First-principles data

DFT (PBEsol) predicts that ZrPtGe in F-43m has a second-order elastic constant C44 of 78.68 GPa, a Poisson's ratio from the Hill-averaged bulk and shear moduli of 0.319, a polycrystalline P-wave velocity of 4.858 km/s, a speed of sound (shear waves, polycrystal) of 2.504 km/s and a Debye temperature ΘD from the average sound velocity of 311.6 K.

MACE-MPA-0+D3(BJ) (machine-learned potential) predicts that CdAl₂SiO₆ in P3̄m1 has a volume per atom of 10.8 Å³ per atom.

PET-MAD-S 1.6 (machine-learned potential) gives In2Te5 in I4/m a Voigt–Reuss–Hill shear modulus of 12.34 GPa, a Young's modulus (Voigt–Reuss–Hill average) of 29.58 GPa, a second-order elastic constant C11 of 32.79 GPa, a second-order elastic constant C12 of 0.97 GPa, a second-order elastic constant C13 of 9.56 GPa and a second-order elastic constant C33 of 47.13 GPa.

PET-OMat-S (machine-learned potential) predicts that InGaAs2 in P3m1 (remark: without LO-TO splitting) has a highest Γ-point phonon frequency of 229 cm-1.